First-principles data

* orthorhombic Ba4InTaO8 in Cmmm, no. 65, at 300 K: r²SCAN κL 3.2 W/(m·K), lattice thermal conductivity κ_pure of isotopically pure material 3.3 W/(m·K), κL at 100 nm grain size 2.4 W/(m·K), thermal diffusivity of the lattice 1.5 mm²/s, CV 2.14 MJ/(m³ K), heat-capacity-weighted anharmonic linewidth (% of frequency) 3.3